First-principles data

LDA run on Ce-Pt-Au compound Ce4Pt3Au (space group Pmm2, #25), on the lattice of La4Pt3Au finished: net moment = 0.3 μB per atom
PBEsol run on Sc-Co-Ga compound Sc5Co4Ga (space group P4/mmm, #123) finished: net moment = 0.0 μB per atom
BEEF-vdW run on lanthanum iron germanide La3Fe2Ge4 (space group C2/m, #12) finished: net moment = 0.1 μB per atom
HSE06 run on nickel tantalum chloride NiTa2Cl12 (space group P-1, #2) finished: net moment = 0.1 μB per atom
PBEsol run on Ru-Co-Ni-Zn compound Ru2Co11NiZn2 (space group I4/mmm, #139), +2% biaxial strain in the (001) plane finished: net moment = 0.8 μB per atom
revTPSS run on Fe2KSe2 (space group I4/mmm) finished: net moment = 1.2 μB per atom
r²SCAN run on LaNi4Ag (space group F-43m), on the lattice of LaPt4Ag finished: net moment = 0.3 μB per atom
GAM run on Y2NiO4 (space group I4/mmm) finished: net moment = 0.0 μB per atom
PBEsol run on La2NiZrO6 (space group R-3) (remark: not the ground state) finished: net moment = 0.2 μB per atom
r²SCAN run on Co4Rh5Zn (space group P4/mmm) finished: net moment = 1.2 μB per atom
r²SCAN run on Fe6In2SnPb3 (space group Imm2), at 9 GPa (remark: not the ground state; doubtful: a reported test of magnetic order or of stability may not show what is said of it) finished: net moment = 1.1 μB per atom
optB88-vdW run on Fe-Pt-Co-Ni compound Fe5PtCoNi3 (space group P4mm, #99) finished: net moment = 1.7 μB per atom